First-principles data

* gaseous CoO(CH2CHCH2)(CO)2: PW6B95-D3(BJ)//ωB97X-D3(BJ) (remark: the singlet is spin-contaminated, so the true gap may be twice this; a species has a lower, rearranged form) singlet–triplet energy difference (singlet minus triplet) 28.6 kJ mol⁻¹
* Al2O3/GaN(0001) with N_O near the interface, 4.6 Å into the amorphous Al2O3 from interface 2, the N face, (000-1), of GaN against Al2O3, at a site bonded to 3 Al: HSE06 (remark: one site in one model) net spin moment, q = +1 2 μB, d_min of the N atom (bond to Al, q = +1) 1.935 Å, partial charge of the nitrogen atom from intrinsic atomic orbitals, charge state +1 -0.31 e, maximum on-site spin moment from Hirshfeld partitioning, on N, charge state +1 1.61 μB
* R3m InGaZnO4 with 11.1% of the In atoms replaced by Te (1.4×10²¹ cm⁻³), crystal with Ga and Zn in separate layers, periodic array of neutral dopants, at the undoped r2SCAN lattice, site symmetry m, no spin-orbit coupling: r2SCAN (remark: not checked against measurements; another form is close in energy, and other methods may prefer it) doping-induced energy shift of the bottom level of the split CB edge manifold -1.342 eV, lowest-sublevel spectral weight of the split conduction band minimum (CBM) 28 %, ΔEC on doping, 2nd-lowest sublevel of the split edge 0.349 eV, CB-edge spectral weight in the 2nd-lowest split level 68 %
* solution-phase oxidation by HO2⁻ of the Ge–Si linkage in GeH2F–SiH3 (a cluster mimicking SiGe, with water as solvent), 3 further explicit waters, etchant at 1 mol/L, an alternative to the lowest path found, multistep oxidation: ωB97M-V/C-PCM//B3LYP-D4 (remark: this method missed its lab check; rough, as a constrained structure stands in for a saddle; the vibrations don't confirm a saddle; ωB97M-V's barriers for Ge and SiGe are far above those from measured etch rates) Gibbs free energy barrier at 25 °C (largest rise from the reactants or any preceding minimum) 45.3 kJ mol⁻¹
* diamond (carbon), substitutional Ca atom (CaC), charge +2, 2 unpaired electrons, no free-carrier scattering, 1e20 defects/cm³: r2SCAN + T-matrix and Boltzmann transport (remark: this method missed its lab check on dopants that give free carriers; leaves out scattering by the defect's spin or reorientation; rough, as its spin state depends on the k-points) average phonon-defect scattering rate at 4 THz 63 ns⁻¹, average phonon-defect scattering rate at 6 THz 160 ns⁻¹, average phonon-defect scattering rate at 8 THz 34 ns⁻¹, average phonon-defect scattering rate at 12 THz 74 ns⁻¹, average phonon-defect scattering rate at 16 THz 170 ns⁻¹, average phonon-defect scattering rate at 24 THz 150 ns⁻¹
* amorphous HfO2 between TiN(001) electrodes, N atom (bonded to 4 Ti at 2.05 to 2.12 Å and 1 Hf at 2.17 Å; 2.2 Å from the defect's centre; in the electrode's outer plane) at a Ti vacancy (in the electrode's outer plane) in a stack: PBEsol ΔSCF on r2SCAN geometries (remark: atoms' shifts narrowly missed their lab check; one small model of the interface; the stack has a lower, rebuilt form) N 1s core-electron binding energy (CEBE) from the Fermi level, with one-line calibration to experiment 396.96 eV, N 1s XPS peak shift on the binding-energy scale, measured from the mean position inside the defect-free electrode -0.40 eV, N 1s initial-state shift with respect to the average binding energy in the electrode interior of the defect-free stack -0.50 eV, screening contribution to the N 1s binding-energy shift, referenced to the average inside the electrode of the defect-free stack 0.10 eV
* hydroxylated monoclinic-phase ZrO2(-111) at 4.5 bridging OH per nm², reaction O-Ti(OiPr)3* + H2O → O-Ti(OH)(OiPr)2* + iPrOH (co-reactant's ligand exchange; following O-H* + Ti(OiPr)4 → O-Ti(OiPr)3* + iPrOH; the grafted Ti is bonded to two O of the surface), 1.33 nm² cell: transition-state theory on r2SCAN+rVV10 (remark: this method missed its lab check on barriers; the products lie above the transition state) log10 of the first-order rate constant in s⁻¹ for barrier crossing from the adsorbed state at 300 °C 6.0, log10 of the first-order rate constant in s⁻¹ for barrier crossing from the adsorbed state at 400 °C 6.8
* H-covered GaN(000-1), reaction SiH2(g) + H* → SiH3* (insertion in a surface bond) at a surface N atom, H on three top atoms in four, 1.05 nm² cell: rev-vdW-DF2//r2SCAN+rVV10 (remark: not checked against measurements) activation energy from the adsorbed state 2.79 eV, reverse barrier 3.16 eV
* substitutional Ta on the Se site in freestanding 2H-WSe2 monolayer: HSE06 (remark: such sites, shapes and spins missed their lab check) total magnetic moment (spin only) in charge state +1 0.0 μB, shortest Ta–W bond length, charge state +1 2.59 Å, net atomic charge of Ta from Bader analysis, charge state +1 0.90 e, total magnetic moment (spin only) in charge state 0 1 μB, shortest Ta–W bond length, charge state 0 2.60 Å, net atomic charge of Ta from Bader analysis, charge state 0 0.82 e
* the third transition state in the aqueous cleavage of the Ge-N bond of GeF3-NH2 (a cluster model of the oxidised surface of a nitride of Ge) by F⁻, 3 further explicit waters, etchant at 1 mol/L, associative path; at this point: 2 H transfers: B3LYP-D4/C-PCM Ge–N distance to the leaving group 1.879 Å, imaginary-mode frequency νi (magnitude) 957 cm^-1
* carbon interstitial in an asymmetric Σ27 CSL boundary of fcc iridium, misorientation angle 35.4°, boundary planes (1 -4 1)/(-11 -4 5), site ranked 2 of 148 from the most stable by a learned potential, 1.06 solute atoms per nm²: PBEsol + Landauer transport (remark: the same calculation in r2SCAN missed its lab check on pure metals' clean boundaries) RA_doped − RA_clean 0.034 fΩ m², specific resistance 0.644 fΩ m², average probability that an electron coming from the (1 -4 1) grain is reflected 57.3 %, average probability that an electron coming from the (-11 -4 5) grain is reflected 56.6 %, conductance per area from the Landauer formula 0.8835 ×10¹⁵ S/m²
* five-coordinate site of ScF3(100), reaction Sc(DME)* + 3 F* → Sc vacancy + ScF3(DME)(g) (DME = 1,2-dimethoxyethane) at a top Sc atom (originally bonded to 5 F), 1.62 nm² cell: r2SCAN+rVV10 (remark: not checked against measurements; includes a rearrangement of the surface; the vacancy's form may be peculiar to r2SCAN+rVV10) ΔE_des of the etch product 5.62 eV